Calculated properties

[optB88-vdW//rev-vdW-DF2] Cu(iPr-amd) adsorbed on Al/Cu-terminated θ-CuAl2(101), iPr-amd: N,N'-diisopropylacetamidinate (remark: the same calculation in rev-vdW-DF2 missed its lab check on binding energies): harmonic Gibbs free energy of adsorption at 10 Pa and 200 °C = -2.89 eV, harmonic Gibbs free energy of adsorption at 10 Pa and 300 °C = -2.56 eV, harmonic Gibbs free energy of adsorption at 10 Pa and 400 °C = -2.24 eV
[RPBE//rev-vdW-DF2] CuI on η2-CuAl(001) with mixed Al/Cu termination (cell axes ordered b < c < a) (remark: the same calculation in rev-vdW-DF2 missed its lab check on binding energies): harmonic Gibbs free energy of adsorption at 10 Pa and 200 °C = -1.36 eV, harmonic Gibbs free energy of adsorption at 10 Pa and 300 °C = -1.12 eV, harmonic Gibbs free energy of adsorption at 10 Pa and 400 °C = -0.88 eV
[optB88-vdW//rev-vdW-DF2] Al(N(CH3)2)Cl2 adsorbed on Al-terminated NiAl(100) (remark: the same calculation in rev-vdW-DF2 missed its lab check on binding energies): harmonic Gibbs free energy of adsorption at 10 Pa and 200 °C = -1.74 eV, harmonic Gibbs free energy of adsorption at 10 Pa and 300 °C = -1.45 eV, harmonic Gibbs free energy of adsorption at 10 Pa and 400 °C = -1.17 eV